Computed values

ZrWS₄ (No. 10) by r2SCAN+D3(BJ) => avg. NN distance at the W site (6 neighbors) 2.438 Å
C₅OsSe₅ (No. 15) by GW (G₀W₀@r2SCAN) => calculated Eg (direct) 2.282 eV
Li₂BaCrO₄ (No. 121) by PBEsol (remark: without LO-TO splitting) => maximum zone-center phonon frequency (no LO-TO splitting) 712 cm-1
PtAu₂AgIn₂ (No. 160) by r2SCAN => calculated VBM–CBM gap 0.0 eV